Simulation summary

According to PBE+D4, rhombohedral ordered Hg0.5Zn0.5Te0.25S0.25Se0.5 [R3m] (1/1 superlattice) (remark: doubtful: it includes the strain energy of another functional's geometry) has a ΔHf of -0.35 eV/atom.
According to DFT (r2SCAN), trigonal InSn [P3m1] (4/4 superlattice) has a crystal density of 7.220 g cm⁻³, a nearest-neighbor distance averaged over all atoms of 3.313 Å, an a-axis lattice constant of 3.396 Å, a cell parameter along the c axis of 21.51 Å, a mean nearest-neighbour (NN) distance of indium for a coordination number of 12 of 3.354 Å and a mean nearest-neighbour (NN) distance of tin for a coordination number of 12 of 3.370 Å.
According to MS2, monoclinic ordered In0.5Al0.5P0.5As0.5 [Pm] has an electron band mass of 0.11 m₀.
At the DFT (PBE) level, trigonal ordered Zn0.5Cd0.5Te [P3m1] (2/2 superlattice) shows an electron band mass of 0.06 m₀.
At the DFT (PBEsol) level, rhombohedral ordered Hf1.5Zr1.5CN [R3] (1/1 superlattice) shows a calculated Eg of 0.00 eV.
At the revPBE+D3(BJ) level, rhombohedral ordered LiBr0.5Cl0.5 [R-3m] (1/1 superlattice) shows a mean atomic volume of 17.5 Å3/atom.
At the DFT (LDA) level, rock-salt HfN [Fm-3m] shows a ΔHf of -2.19 eV/atom. In the lab, HfN (Fm-3m) shows a formation enthalpy of -88.2 kcal/mol, or -1.91 eV/atom (B1, 298 K).
At the DFT (PBE) level, M-type LuTaO4 [C2/c] (remark: doubtful) shows an electron band mass of 1.69 m₀.
According to MACE-MPA-0 (machine-learned potential), monoclinic ordered CdPbS0.5Se0.5Te [Pm] (1/1 superlattice) has a ΔHf of -0.41 eV/atom.
According to DFT (PBEsol), monoclinic GeCAs2O [Cc] has a mean atomic volume of 16.3 Å3/atom.
At the DFT (PBE) level, hexagonal Ta2CN [P-6m2] (3/3 superlattice) shows a mean atomic volume of 11.3 Å3/atom.
At the rVV10 level, a nanosheet of chromium diselenide shows a net magnetic moment μ of 0.71 μ_B/atom.